Relaxed structures from a DFT study of these cases:
- a 2-atom Al cluster on α-cristobalite SiO2(101) with 2.4 OSiMe3 and 2.4 OH per nm²
- a single Al adatom on α-cristobalite SiO2(101) with 2.4 OSiMe3 and 2.4 OH per nm²
- a 3-atom Al cluster on α-cristobalite SiO2(101) with 2.4 OSiMe3 and 2.4 OH per nm²
- a 4-atom Al cluster on α-cristobalite SiO2(101) with 2.4 OSiMe3 and 2.4 OH per nm²
- a 5-atom Al cluster on α-cristobalite SiO2(101) with 2.4 OSiMe3 and 2.4 OH per nm²
- a 6-atom Al cluster on α-cristobalite SiO2(101) with 2.4 OSiMe3 and 2.4 OH per nm²

They can include metastable forms and reference structures, such as a clean host or a free molecule. Learned potentials proposed many of the starting structures, and made any amorphous part.

A slab (Al2C12H48O64Si36, net moment 2 μB), relaxed in r2SCAN+rVV10 with the first 40 atoms held:
162
Lattice="12.8567 0 0 -2.0524 12.6918 0 0 0 30.6" pbc="T T F"
H 7.08 2.814 2
H 3.353 5.987 2
H -0.375 9.16 2
H 8.755 12.333 2
H 1.73 0.184 2.474
H 10.859 3.357 2.474
H 7.132 6.53 2.474
H 3.405 9.703 2.474
O 5.86 1.102 3.332
O 2.133 4.275 3.332
O 11.262 7.448 3.332
O 7.535 10.621 3.332
Si 6.589 2.542 3.355
Si 2.862 5.715 3.355
Si -0.866 8.888 3.355
Si 8.264 12.061 3.355
Si 2.254 0.294 3.843
O 9.266 0.518 3.774
Si 11.383 3.467 3.843
O 5.539 3.691 3.774
Si 7.656 6.64 3.843
O 1.812 6.864 3.774
Si 3.929 9.813 3.843
O 10.942 10.037 3.774
O 0 2.816 3.898
O 9.129 5.989 3.898
O 5.402 9.162 3.898
O 1.675 12.335 3.898
Si 5.232 0.017 4.345
O 2.383 1.84 4.29
Si 1.505 3.19 4.345
O 11.512 5.013 4.29
Si 10.634 6.363 4.345
O 7.785 8.186 4.29
Si 6.907 9.536 4.345
O 4.058 11.358 4.29
O 7.806 2.577 4.414
O 4.078 5.75 4.414
O 0.351 8.923 4.414
O 9.48 12.096 4.414
Si 9.103 1.723 4.832
Si 5.378 4.892 4.848
Si 1.647 8.067 4.838
O 10.41 2.671 4.867
O 6.681 5.847 4.867
O 2.956 9.015 4.868
Si 10.779 11.235 4.855
O -0.775 12.192 4.866
O 5.275 0.639 5.834
O 1.53 3.809 5.845
O 10.672 7.005 5.828
O 6.929 10.156 5.847
O 8.873 1.119 6.304
O 5.199 4.295 6.338
O 1.421 7.462 6.314
O 10.605 10.631 6.345
O 9.6 5.09 7.227
Si 4.829 0.221 7.327
O 0.474 1.918 7.303
Si 10.237 6.574 7.321
O 5.837 8.26 7.263
Si 6.491 9.736 7.346
O 2.099 11.447 7.262
Si 1.117 3.399 7.354
O 11.098 0.565 7.622
Si 9.608 1.167 7.735
O 3.625 6.896 7.658
O 7.381 3.774 7.776
Si 5.871 4.343 7.809
Si 2.141 7.521 7.755
O -0.1 10.098 7.832
Si -1.609 10.676 7.832
O 3.736 1.276 7.869
O 0.022 4.431 7.95
O 9.128 7.595 7.896
O 5.396 10.762 7.952
O 6.11 0.276 8.306
Si 12.543 0.891 8.277
O 9.724 2.684 8.291
O 2.4 3.468 8.332
Si 8.894 4.07 8.269
O 11.52 6.636 8.297
Si 5.085 7.236 8.265
O 2.263 9.039 8.296
O 7.756 9.772 8.347
Si 1.414 10.418 8.311
O 5.932 5.864 8.372
O -1.54 12.2 8.38
O 8.73 0.276 8.738
O 4.987 3.435 8.802
O 1.263 6.647 8.781
O 10.342 9.766 8.814
Si 3.63 2.553 8.852
Si -0.092 5.769 8.855
Si 8.99 8.877 8.881
Si 5.312 12.108 8.854
O 12.413 1.488 9.78
O 8.979 4.649 9.78
O 5.001 7.833 9.772
O 1.52 10.958 9.833
H 11.995 2.349 9.887
H 4.579 8.69 9.899
H 8.405 5.381 10.025
H 0.981 11.698 10.136
O 3.379 2.036 10.352
O -0.321 5.391 10.4
O 8.74 8.371 10.382
O 5.131 11.77 10.413
H 7.609 2.232 10.601
H -0.055 8.523 10.815
H 6.683 6.09 10.921
H 11.07 8.135 10.888
H 5.936 1.795 10.957
H 9.886 0.515 11.221
H 3.707 5.012 11.204
H 6.358 9.898 11.164
C 6.955 1.773 11.348
H 0.837 3.538 11.414
C -0.836 8.04 11.413
Si 7.516 0.039 11.743
H 5.121 4.098 11.727
Si -0.343 6.278 11.808
C 7.275 6.323 11.81
Si 7.928 8.07 11.799
Si 3.127 2.682 11.864
C 4.066 4.288 11.94
H 2.074 6.78 11.852
H 0.815 1.875 11.987
H 8.044 5.561 11.956
C 6.52 9.259 12.031
Al -1.564 11.373 11.999
C 9.349 0.096 12.076
C 1.296 2.848 12.123
H 6.993 2.407 12.239
H 5.589 8.726 12.229
H 7.734 11.813 12.292
H -0.93 8.583 12.368
H 10.331 5.322 12.459
C 1.348 6.386 12.568
H 6.588 6.234 12.656
H 3.41 0.47 12.887
H 9.545 0.744 12.936
H 4 4.756 12.925
H 1.715 5.428 12.932
C 11.323 5.375 12.912
H 6.725 9.906 12.885
H 3.467 11.843 12.873
H 11.675 4.348 13.044
C 3.765 1.479 13.129
H 1.076 3.194 13.136
H 4.851 1.446 13.179
H 9.93 7.587 13.219
C 9.095 8.283 13.231
C 4.513 11.987 13.156
H 9.497 9.3 13.275
H 1.319 7.078 13.416
Al 0.565 10.51 13.446
H 4.909 11.011 13.434
H 11.232 5.827 13.901
H 4.537 12.626 14.042
H 3.386 1.738 14.121
H 8.537 8.116 14.158

A slab (Al2C12H48O64Si36, net moment 2 μB), relaxed in r2SCAN+rVV10 with the first 40 atoms held:
162
Lattice="12.8567 0 0 -2.0524 12.6918 0 0 0 30.6" pbc="T T F"
H 7.08 2.814 2
H 3.353 5.987 2
H -0.375 9.16 2
H 8.755 12.333 2
H 1.73 0.184 2.474
H 10.859 3.357 2.474
H 7.132 6.53 2.474
H 3.405 9.703 2.474
O 5.86 1.102 3.332
O 2.133 4.275 3.332
O 11.262 7.448 3.332
O 7.535 10.621 3.332
Si 6.589 2.542 3.355
Si 2.862 5.715 3.355
Si -0.866 8.888 3.355
Si 8.264 12.061 3.355
Si 2.254 0.294 3.843
O 9.266 0.518 3.774
Si 11.383 3.467 3.843
O 5.539 3.691 3.774
Si 7.656 6.64 3.843
O 1.812 6.864 3.774
Si 3.929 9.813 3.843
O 10.942 10.037 3.774
O 0 2.816 3.898
O 9.129 5.989 3.898
O 5.402 9.162 3.898
O 1.675 12.335 3.898
Si 5.232 0.017 4.345
O 2.383 1.84 4.29
Si 1.505 3.19 4.345
O 11.512 5.013 4.29
Si 10.634 6.363 4.345
O 7.785 8.186 4.29
Si 6.907 9.536 4.345
O 4.058 11.358 4.29
O 7.806 2.577 4.414
O 4.078 5.75 4.414
O 0.351 8.923 4.414
O 9.48 12.096 4.414
Si 9.103 1.723 4.834
Si 5.377 4.891 4.849
Si 1.648 8.067 4.842
O 10.411 2.67 4.867
O 6.681 5.845 4.867
O 2.957 9.016 4.867
Si 10.778 11.235 4.854
O -0.774 12.19 4.867
O 5.278 0.641 5.833
O 1.543 3.804 5.846
O 10.69 6.996 5.83
O 6.92 10.148 5.852
O 8.873 1.13 6.31
O 5.184 4.296 6.338
O 1.428 7.482 6.328
O 10.581 10.639 6.343
O 9.594 5.076 7.213
O 2.132 11.42 7.248
Si 4.843 0.204 7.323
O 0.5 1.888 7.29
Si 1.13 3.375 7.348
Si 10.244 6.554 7.315
O 5.851 8.247 7.288
Si 6.501 9.726 7.358
O 11.101 0.585 7.622
Si 9.607 1.176 7.741
O 3.619 6.927 7.695
O 7.369 3.766 7.756
Si 5.859 4.333 7.807
Si 2.124 7.526 7.782
O -0.107 10.106 7.771
Si -1.618 10.671 7.823
O 3.734 1.234 7.883
O 0.019 4.394 7.934
O 9.134 7.582 7.871
O 5.408 10.746 7.98
O 6.121 0.265 8.303
Si 12.551 0.886 8.275
O 9.703 2.687 8.32
O 2.405 3.441 8.335
Si 8.874 4.073 8.263
O 11.514 6.592 8.31
Si 5.089 7.232 8.293
O 7.777 9.766 8.345
Si 1.39 10.429 8.297
O 5.918 5.847 8.384
O 2.208 9.034 8.37
O -1.554 12.184 8.399
O 8.742 0.266 8.739
O 4.988 3.404 8.793
O 1.255 6.609 8.779
O 10.357 9.745 8.807
Si 3.632 2.522 8.856
Si -0.093 5.721 8.852
Si 9.006 8.855 8.866
Si 5.323 12.104 8.862
O 12.429 1.493 9.774
O 8.929 4.685 9.765
O 5.036 7.814 9.806
O 1.417 11.052 9.794
H 12.046 2.368 9.885
H 8.394 5.459 9.964
H 4.543 8.623 9.982
H 1.041 11.924 9.951
O 3.383 2 10.356
O -0.308 5.302 10.39
O 8.758 8.317 10.353
O 5.14 11.803 10.431
H 7.658 2.281 10.604
H -0.025 8.339 10.659
H 11.096 8.076 10.823
H 5.985 1.839 10.951
H 3.588 5.012 11.122
H 6.654 6.18 11.146
H 9.936 0.512 11.166
H 6.571 10.045 11.171
C 7.001 1.82 11.347
C -0.804 7.958 11.328
H 0.803 3.454 11.452
H 5.055 4.176 11.629
Si 7.569 0.088 11.735
Si -0.415 6.2 11.788
Si 8.019 8.131 11.826
Si 3.127 2.676 11.86
C 3.998 4.322 11.865
C 9.405 0.143 12.047
H 0.853 1.78 12.002
H 8.1 5.62 12.031
C 7.342 6.402 11.967
H 1.987 6.702 12.018
C 6.63 9.348 12.007
C 1.294 2.768 12.144
H 5.668 8.833 12.069
H 7.034 2.455 12.237
H -0.815 8.604 12.209
H 10.228 5.254 12.315
H 7.784 11.872 12.319
C 1.226 6.27 12.678
H 3.945 4.815 12.839
C 11.188 5.31 12.83
H 9.607 0.841 12.865
H 6.745 6.347 12.883
H 6.759 9.928 12.923
H 3.493 0.519 13.006
H 11.533 4.285 12.99
H 1.585 5.31 13.041
Al 1.977 9.881 12.974
H 3.52 12.069 12.97
H 9.701 9.462 13.055
C 3.839 1.547 13.151
H 4.928 1.547 13.155
H 1.076 3.089 13.165
H 10.062 7.741 13.213
C 9.257 8.471 13.173
C 4.595 12.043 13.178
H 4.897 11.005 13.331
H 1.088 6.933 13.545
H 11.037 5.769 13.808
Al 3.626 7.956 13.913
H 3.502 1.865 14.141
H 8.74 8.451 14.137
H 4.763 12.59 14.108

A slab (Al2C12H48O64Si36, net moment 2 μB), relaxed in r2SCAN+rVV10 with the first 40 atoms held:
162
Lattice="12.8567 0 0 -2.0524 12.6918 0 0 0 30.6" pbc="T T F"
H 7.08 2.814 2
H 3.353 5.987 2
H -0.375 9.16 2
H 8.755 12.333 2
H 1.73 0.184 2.474
H 10.859 3.357 2.474
H 7.132 6.53 2.474
H 3.405 9.703 2.474
O 5.86 1.102 3.332
O 2.133 4.275 3.332
O 11.262 7.448 3.332
O 7.535 10.621 3.332
Si 6.589 2.542 3.355
Si 2.862 5.715 3.355
Si -0.866 8.888 3.355
Si 8.264 12.061 3.355
Si 2.254 0.294 3.843
O 9.266 0.518 3.774
Si 11.383 3.467 3.843
O 5.539 3.691 3.774
Si 7.656 6.64 3.843
O 1.812 6.864 3.774
Si 3.929 9.813 3.843
O 10.942 10.037 3.774
O 0 2.816 3.898
O 9.129 5.989 3.898
O 5.402 9.162 3.898
O 1.675 12.335 3.898
Si 5.232 0.017 4.345
O 2.383 1.84 4.29
Si 1.505 3.19 4.345
O 11.512 5.013 4.29
Si 10.634 6.363 4.345
O 7.785 8.186 4.29
Si 6.907 9.536 4.345
O 4.058 11.358 4.29
O 7.806 2.577 4.414
O 4.078 5.75 4.414
O 0.351 8.923 4.414
O 9.48 12.096 4.414
Si 9.106 1.722 4.838
Si 5.378 4.893 4.847
Si 1.649 8.068 4.838
Si 10.779 11.231 4.848
O 10.412 2.673 4.868
O 6.682 5.847 4.866
O 2.955 9.018 4.866
O -0.781 12.2 4.87
O 5.251 0.644 5.835
O 10.67 7.016 5.822
O 6.951 10.174 5.834
O 1.498 3.798 5.853
O 8.921 1.118 6.32
O 5.192 4.3 6.335
O 1.438 7.463 6.314
O 10.603 10.586 6.319
O 5.848 8.289 7.247
Si 4.801 0.261 7.341
O 9.64 5.122 7.275
Si 10.252 6.618 7.329
Si 6.497 9.766 7.33
O 2.044 11.501 7.294
Si 1.13 3.484 7.395
O 0.454 2.01 7.461
O 7.405 3.796 7.716
O 3.651 6.909 7.652
Si 2.178 7.562 7.744
O 11.101 0.596 7.761
Si 9.594 1.193 7.781
Si 5.898 4.369 7.788
O -0.094 10.034 7.824
Si -1.592 10.628 7.794
O 3.736 1.34 7.892
O 9.129 7.635 7.885
O 5.394 10.805 7.89
O 0.051 4.524 7.995
O 2.325 9.091 8.245
O 6.096 0.303 8.304
Si 12.592 0.851 8.29
O 9.716 2.709 8.325
O 2.443 3.559 8.322
Si 8.891 4.1 8.281
O 5.976 5.892 8.34
O 11.541 6.724 8.288
Si 5.114 7.255 8.251
O 7.749 9.814 8.344
Si 1.405 10.424 8.325
O -1.474 12.184 8.255
O 8.702 0.302 8.771
O 5.033 3.472 8.804
O 1.292 6.732 8.794
O 10.323 9.81 8.811
Si 5.288 12.114 8.838
Si 3.655 2.627 8.867
Si -0.075 5.876 8.885
Si 8.976 8.908 8.882
O 8.903 4.654 9.801
O 5.038 7.843 9.76
O 1.468 10.955 9.846
O 12.606 1.189 9.931
H 4.637 8.707 9.901
H 8.41 5.45 10.02
H 12.242 2.022 10.257
H 0.718 11.425 10.257
O 3.384 2.18 10.383
O -0.31 5.564 10.443
O 8.701 8.394 10.369
H -0.105 8.67 10.432
O 5.087 11.689 10.371
H 7.515 2.089 10.619
H 5.805 1.744 10.892
H 11.091 8.303 10.896
H 4.006 5.183 11.09
C -0.734 8.286 11.24
C 6.799 1.671 11.333
H 1.035 3.924 11.336
Al -1.54 12.486 11.345
H 6.891 6.055 11.359
H 2.251 7.078 11.373
H 6.368 9.922 11.359
H 9.674 0.34 11.541
H 5.364 4.179 11.599
C 4.334 4.454 11.835
Si -0.142 6.602 11.753
Si 5.207 12.611 11.762
Si 3.258 2.932 11.869
Si 8.06 8.172 11.887
C 1.468 3.33 12.142
H 8.489 5.694 12.066
C 7.635 6.371 12.097
H 5.626 8.498 12.085
H -0.648 8.996 12.067
C 6.497 9.154 12.121
H 6.829 2.308 12.221
C 1.644 6.808 12.241
H 0.901 2.397 12.253
C 6.977 12.666 12.345
H 3.052 11.765 12.586
H 2.087 5.93 12.704
H 7.373 11.707 12.676
H 4.334 4.955 12.806
H 10.661 5.744 12.829
H 1.712 7.635 12.955
H 9.641 9.73 12.958
C 4.07 11.796 12.981
H 3.293 0.794 13.083
H 1.336 3.878 13.078
C 11.711 5.828 13.115
H 7.162 6.244 13.075
H 6.509 9.645 13.096
H 9.111 0.677 13.179
H 4.862 1.596 13.24
C 3.787 1.76 13.207
H 10.191 8.066 13.182
C 9.309 8.704 13.152
H 4.39 10.767 13.155
H 12.075 4.821 13.329
Al 10.31 12.611 13.721
H 4.047 12.31 13.944
H 11.766 6.408 14.039
H 8.849 8.69 14.143
H 3.475 2.16 14.176

A slab (Al2C12H48O64Si36, net moment 2 μB), relaxed in r2SCAN+rVV10 with the first 40 atoms held:
162
Lattice="12.8567 0 0 -2.0524 12.6918 0 0 0 30.6" pbc="T T F"
H 7.08 2.814 2
H 3.353 5.987 2
H -0.375 9.16 2
H 8.755 12.333 2
H 1.73 0.184 2.474
H 10.859 3.357 2.474
H 7.132 6.53 2.474
H 3.405 9.703 2.474
O 5.86 1.102 3.332
O 2.133 4.275 3.332
O 11.262 7.448 3.332
O 7.535 10.621 3.332
Si 6.589 2.542 3.355
Si 2.862 5.715 3.355
Si -0.866 8.888 3.355
Si 8.264 12.061 3.355
Si 2.254 0.294 3.843
O 9.266 0.518 3.774
Si 11.383 3.467 3.843
O 5.539 3.691 3.774
Si 7.656 6.64 3.843
O 1.812 6.864 3.774
Si 3.929 9.813 3.843
O 10.942 10.037 3.774
O 0 2.816 3.898
O 9.129 5.989 3.898
O 5.402 9.162 3.898
O 1.675 12.335 3.898
Si 5.232 0.017 4.345
O 2.383 1.84 4.29
Si 1.505 3.19 4.345
O 11.512 5.013 4.29
Si 10.634 6.363 4.345
O 7.785 8.186 4.29
Si 6.907 9.536 4.345
O 4.058 11.358 4.29
O 7.806 2.577 4.414
O 4.078 5.75 4.414
O 0.351 8.923 4.414
O 9.48 12.096 4.414
Si 9.103 1.723 4.833
Si 5.377 4.891 4.849
Si 1.647 8.066 4.839
O 10.411 2.671 4.868
O 6.681 5.847 4.867
O 2.955 9.016 4.868
Si 10.779 11.235 4.855
O -0.775 12.193 4.867
O 5.273 0.639 5.834
O 1.534 3.812 5.843
O 10.675 7.006 5.828
O 6.929 10.157 5.847
O 8.875 1.12 6.305
O 5.197 4.295 6.339
O 1.422 7.458 6.314
O 10.603 10.632 6.345
O 9.598 5.095 7.227
Si 4.833 0.227 7.332
O 0.484 1.919 7.3
Si 10.24 6.577 7.321
O 5.836 8.267 7.269
Si 6.494 9.742 7.348
O 2.104 11.451 7.275
Si 1.122 3.402 7.352
O 11.102 0.571 7.625
Si 9.611 1.172 7.736
O 3.627 6.893 7.663
O 7.38 3.772 7.774
Si 5.872 4.346 7.808
Si 2.142 7.518 7.755
O -0.1 10.1 7.832
Si -1.609 10.678 7.831
O 3.741 1.282 7.873
O 0.021 4.43 7.945
O 9.132 7.6 7.895
O 5.401 10.769 7.957
O 6.117 0.286 8.306
Si 12.549 0.895 8.274
O 9.726 2.689 8.293
O 2.402 3.475 8.333
Si 8.891 4.072 8.266
O 11.52 6.633 8.302
Si 5.087 7.236 8.267
O 2.266 9.038 8.292
O 7.76 9.777 8.348
Si 1.415 10.414 8.313
O 5.941 5.868 8.368
O -1.539 12.201 8.382
O 8.736 0.281 8.743
O 4.987 3.444 8.806
O 1.263 6.646 8.782
O 10.345 9.771 8.818
Si 3.632 2.56 8.855
Si -0.09 5.765 8.854
Si 8.993 8.88 8.881
Si 5.316 12.117 8.856
O 12.423 1.496 9.777
O 8.97 4.654 9.778
O 5.006 7.828 9.777
O 1.516 10.947 9.838
H 12.015 2.361 9.884
H 4.58 8.68 9.91
H 8.389 5.381 10.021
H 0.923 11.633 10.169
O 3.377 2.05 10.356
O -0.316 5.376 10.398
O 8.742 8.374 10.381
O 5.134 11.783 10.417
H 7.6 2.253 10.601
H -0.054 8.503 10.827
H 6.67 6.102 10.936
H 11.071 8.12 10.878
H 5.932 1.806 10.96
H 9.887 0.561 11.215
H 3.697 5.023 11.225
H 6.355 9.898 11.154
C 6.951 1.79 11.349
H 0.828 3.532 11.43
C -0.844 8.022 11.415
Si 7.523 0.058 11.741
H 5.113 4.11 11.743
Si -0.358 6.259 11.808
C 7.274 6.333 11.818
Si 7.93 8.078 11.8
Si 3.124 2.687 11.87
H 2.056 6.768 11.89
H 0.819 1.865 11.991
C 4.058 4.296 11.957
H 8.043 5.57 11.955
C 6.528 9.274 12.03
Al -1.632 11.425 11.986
C 9.357 0.122 12.064
C 1.292 2.841 12.134
H 6.989 2.423 12.24
H 5.598 8.746 12.25
H 7.748 11.837 12.257
H 10.31 5.299 12.424
H -0.95 8.563 12.368
C 1.322 6.367 12.593
H 6.596 6.246 12.673
H 3.392 0.474 12.884
H 9.554 0.753 12.936
H 3.99 4.758 12.944
C 11.295 5.35 12.893
H 6.745 9.935 12.87
H 3.489 11.86 12.898
H 11.645 4.323 13.024
H 1.688 5.41 12.959
C 3.764 1.477 13.127
H 1.07 3.179 13.149
H 4.85 1.428 13.164
H 9.926 7.587 13.225
C 9.098 8.291 13.231
C 4.537 12.008 13.167
H 9.509 9.305 13.267
Al 0.606 10.538 13.251
H 1.276 7.057 13.442
H 4.939 11.034 13.443
H 11.19 5.797 13.883
H 3.399 1.735 14.125
H 4.572 12.649 14.051
H 8.538 8.137 14.158

A slab (Al2C12H48O64Si36, net moment 2 μB), relaxed in r2SCAN+rVV10 with the first 40 atoms held:
162
Lattice="12.8567 0 0 -2.0524 12.6918 0 0 0 30.6" pbc="T T F"
H 7.08 2.814 2
H 3.353 5.987 2
H -0.375 9.16 2
H 8.755 12.333 2
H 1.73 0.184 2.474
H 10.859 3.357 2.474
H 7.132 6.53 2.474
H 3.405 9.703 2.474
O 5.86 1.102 3.332
O 2.133 4.275 3.332
O 11.262 7.448 3.332
O 7.535 10.621 3.332
Si 6.589 2.542 3.355
Si 2.862 5.715 3.355
Si -0.866 8.888 3.355
Si 8.264 12.061 3.355
Si 2.254 0.294 3.843
O 9.266 0.518 3.774
Si 11.383 3.467 3.843
O 5.539 3.691 3.774
Si 7.656 6.64 3.843
O 1.812 6.864 3.774
Si 3.929 9.813 3.843
O 10.942 10.037 3.774
O 0 2.816 3.898
O 9.129 5.989 3.898
O 5.402 9.162 3.898
O 1.675 12.335 3.898
Si 5.232 0.017 4.345
O 2.383 1.84 4.29
Si 1.505 3.19 4.345
O 11.512 5.013 4.29
Si 10.634 6.363 4.345
O 7.785 8.186 4.29
Si 6.907 9.536 4.345
O 4.058 11.358 4.29
O 7.806 2.577 4.414
O 4.078 5.75 4.414
O 0.351 8.923 4.414
O 9.48 12.096 4.414
Si 9.103 1.723 4.833
Si 5.377 4.892 4.848
Si 1.647 8.067 4.839
O 10.411 2.671 4.867
O 6.681 5.847 4.867
O 2.956 9.015 4.867
Si 10.779 11.235 4.855
O -0.775 12.192 4.866
O 5.274 0.638 5.834
O 1.533 3.81 5.844
O 10.674 7.006 5.827
O 6.928 10.155 5.848
O 8.875 1.12 6.305
O 5.197 4.295 6.338
O 1.423 7.462 6.314
O 10.602 10.633 6.345
O 9.597 5.091 7.222
Si 4.833 0.221 7.329
O 0.482 1.913 7.297
Si 10.239 6.573 7.32
O 5.839 8.261 7.268
Si 6.494 9.737 7.348
O 2.106 11.444 7.268
Si 1.12 3.396 7.352
O 11.101 0.571 7.625
Si 9.61 1.17 7.736
O 3.626 6.897 7.662
O 7.38 3.773 7.772
Si 5.871 4.343 7.807
Si 2.14 7.518 7.757
O -0.1 10.1 7.823
Si -1.609 10.677 7.831
O 3.739 1.273 7.873
O 0.02 4.423 7.948
O 9.131 7.594 7.895
O 5.4 10.763 7.957
O 6.114 0.278 8.306
Si 12.548 0.892 8.275
O 9.722 2.687 8.293
O 2.401 3.466 8.332
Si 8.892 4.072 8.265
O 11.52 6.628 8.298
Si 5.086 7.235 8.268
O 2.258 9.035 8.302
O 7.761 9.773 8.347
Si 1.412 10.415 8.311
O 5.935 5.864 8.371
O -1.54 12.199 8.383
O 8.733 0.278 8.74
O 4.987 3.436 8.802
O 1.263 6.638 8.779
O 10.346 9.765 8.815
Si 3.632 2.553 8.853
Si -0.092 5.761 8.853
Si 8.994 8.876 8.881
Si 5.316 12.111 8.856
O 12.425 1.499 9.776
O 8.973 4.656 9.775
O 5.005 7.828 9.777
O 1.509 10.957 9.833
H 12.018 2.365 9.881
H 4.58 8.681 9.91
H 8.41 5.401 10.01
H 0.973 11.701 10.13
O 3.381 2.038 10.354
O -0.32 5.377 10.397
O 8.741 8.368 10.38
O 5.134 11.777 10.416
H 7.607 2.245 10.603
H -0.066 8.511 10.807
H 6.673 6.093 10.94
H 11.064 8.114 10.889
H 5.939 1.8 10.967
H 9.89 0.571 11.218
H 3.729 5.009 11.226
H 6.355 9.889 11.155
C 6.959 1.782 11.353
H 0.846 3.542 11.425
C -0.841 8.025 11.409
Si 7.529 0.049 11.741
H 5.135 4.083 11.751
Si -0.338 6.268 11.804
C 7.278 6.326 11.821
H 2.076 6.778 11.829
Si 7.933 8.072 11.801
Si 3.133 2.677 11.869
H 0.82 1.876 11.988
C 4.08 4.277 11.959
H 8.048 5.564 11.955
C 6.53 9.267 12.031
Al -1.607 11.415 12.003
C 9.365 0.11 12.058
C 1.303 2.847 12.131
H 7.001 2.414 12.244
H 7.759 11.821 12.223
H 5.601 8.739 12.254
H -0.934 8.568 12.363
H 10.342 5.307 12.47
C 1.358 6.382 12.552
H 6.603 6.239 12.677
H 3.406 0.455 12.864
H 9.565 0.718 12.945
H 4.012 4.74 12.946
H 1.733 5.428 12.917
C 11.336 5.364 12.918
H 6.748 9.93 12.87
H 3.498 11.843 12.895
C 3.764 1.46 13.124
H 1.083 3.188 13.146
H 11.691 4.34 13.056
H 4.85 1.42 13.177
H 9.93 7.579 13.225
C 9.104 8.287 13.229
C 4.544 12 13.168
H 9.52 9.299 13.26
Al 0.608 10.526 13.3
H 1.332 7.078 13.397
H 4.95 11.03 13.453
H 11.25 5.824 13.904
H 4.569 12.647 14.047
H 3.381 1.703 14.118
H 8.545 8.141 14.158

A slab (Al2C12H48O64Si36, net moment 2 μB), relaxed in r2SCAN+rVV10 with the first 40 atoms held:
162
Lattice="12.8567 0 0 -2.0524 12.6918 0 0 0 30.6" pbc="T T F"
H 7.08 2.814 2
H 3.353 5.987 2
H -0.375 9.16 2
H 8.755 12.333 2
H 1.73 0.184 2.474
H 10.859 3.357 2.474
H 7.132 6.53 2.474
H 3.405 9.703 2.474
O 5.86 1.102 3.332
O 2.133 4.275 3.332
O 11.262 7.448 3.332
O 7.535 10.621 3.332
Si 6.589 2.542 3.355
Si 2.862 5.715 3.355
Si -0.866 8.888 3.355
Si 8.264 12.061 3.355
Si 2.254 0.294 3.843
O 9.266 0.518 3.774
Si 11.383 3.467 3.843
O 5.539 3.691 3.774
Si 7.656 6.64 3.843
O 1.812 6.864 3.774
Si 3.929 9.813 3.843
O 10.942 10.037 3.774
O 0 2.816 3.898
O 9.129 5.989 3.898
O 5.402 9.162 3.898
O 1.675 12.335 3.898
Si 5.232 0.017 4.345
O 2.383 1.84 4.29
Si 1.505 3.19 4.345
O 11.512 5.013 4.29
Si 10.634 6.363 4.345
O 7.785 8.186 4.29
Si 6.907 9.536 4.345
O 4.058 11.358 4.29
O 7.806 2.577 4.414
O 4.078 5.75 4.414
O 0.351 8.923 4.414
O 9.48 12.096 4.414
Si 9.105 1.724 4.833
Si 5.378 4.892 4.846
Si 1.649 8.063 4.836
O 10.411 2.672 4.865
O 6.68 5.848 4.865
O 2.949 9.023 4.869
Si 10.778 11.236 4.852
O -0.772 12.188 4.868
O 5.264 0.631 5.839
O 1.547 3.805 5.845
O 10.685 7.017 5.822
O 6.908 10.157 5.848
O 8.889 1.129 6.31
O 5.191 4.29 6.329
O 1.445 7.42 6.3
O 10.584 10.646 6.345
O 9.547 5.139 7.204
Si 4.812 0.297 7.348
O 0.477 1.948 7.331
Si 10.213 6.609 7.31
O 5.747 8.33 7.299
Si 1.116 3.431 7.357
Si 6.447 9.783 7.357
O 2.033 11.537 7.35
O 11.099 0.597 7.664
Si 9.613 1.217 7.746
O 7.37 3.757 7.76
Si 5.88 4.38 7.79
O 3.616 6.877 7.755
Si 2.134 7.499 7.754
O 9.115 7.659 7.849
O -0.15 10.103 7.835
Si -1.659 10.705 7.838
O 3.738 1.378 7.858
O 0.007 4.477 7.897
O 5.39 10.859 7.942
O 2.246 9.056 8.204
O 6.081 0.337 8.336
Si 12.549 0.922 8.308
O 9.737 2.743 8.274
Si 8.871 4.106 8.252
O 6.002 5.913 8.291
O 11.473 6.643 8.316
Si 5.092 7.253 8.317
Si 1.369 10.396 8.256
O 2.374 3.526 8.365
O 7.715 9.807 8.354
O -1.539 12.222 8.385
O 8.713 0.362 8.759
O 4.975 3.531 8.812
Si -0.126 5.778 8.85
O 1.21 6.694 8.79
O 10.292 9.819 8.83
Si 3.63 2.635 8.873
Si 8.951 8.906 8.871
Si 5.304 12.184 8.869
O 12.441 1.49 9.819
O 8.934 4.702 9.758
O 5.09 7.772 9.843
O 1.458 10.813 9.871
H 12.11 2.381 9.966
H 8.38 5.458 9.978
H 4.429 8.417 10.175
H 0.929 11.543 10.244
O 3.423 2.105 10.373
O -0.334 5.338 10.38
O 8.701 8.36 10.352
O 5.121 11.88 10.439
H 7.734 2.343 10.567
H -0.076 8.373 10.587
H 11.053 8.122 10.844
H 6.061 1.95 10.971
H 3.587 5.152 10.985
H 9.976 0.641 11.157
H 6.679 6.174 11.164
H 6.329 9.907 11.185
C 7.089 1.91 11.335
C -0.823 8.003 11.298
Al 2.576 9.901 11.393
H 0.822 3.49 11.458
H 5.065 4.354 11.524
Si 7.618 0.166 11.73
C 4.009 4.507 11.761
Si -0.394 6.251 11.781
Si 7.987 8.158 11.84
Si 3.182 2.839 11.857
H 2.028 6.704 11.935
C 9.464 0.144 11.982
H 0.972 1.827 12.038
H 8.159 5.648 12.016
C 7.374 6.404 11.977
C 6.556 9.322 12.076
H 7.822 11.829 12.07
H 7.164 2.556 12.214
C 1.35 2.845 12.161
H -0.783 8.643 12.189
H 5.652 8.767 12.333
H 10.241 5.349 12.373
C 1.26 6.329 12.616
H 3.955 5.049 12.708
H 9.717 0.685 12.899
C 11.219 5.389 12.856
H 6.799 6.311 12.903
H 6.77 10.013 12.892
H 11.547 4.359 13.019
H 1.589 5.368 13.006
H 9.662 9.533 13.032
H 3.687 0.779 13.097
H 3.582 12.22 13.054
C 3.975 1.831 13.199
H 5.062 1.897 13.207
H 1.111 3.171 13.176
H 10.072 7.823 13.182
C 9.245 8.53 13.158
Al 0.667 10.725 13.169
C 4.663 12.188 13.214
H 1.2 7.036 13.448
H 4.944 11.154 13.417
H 11.108 5.862 13.834
H 6.93 0.087 14.108
H 8.753 8.501 14.135
H 3.606 2.176 14.169
